Calculated properties

| formula | functional | remark | TS Al···C distance (bond cleavage) [Å] | absolute value of the transition-state imaginary frequency, frozen slab [cm^-1] | transition-state net Bader charge of the adsorbate [e] | ZPVE correction to the forward barrier height [eV] |
|---|---|---|---|---|---|---|
| the reaction AlH2(EtCp)* → AlH2* + (EtCp)* on Al/Ru-terminated RuAl(110) | rev-vdW-DF2 | close to its periodic image, so may depend on the cell's size; the barrier may be too low, as DFT didn't follow the whole path | 3.53 | 51 | -0.69 | -0.03 |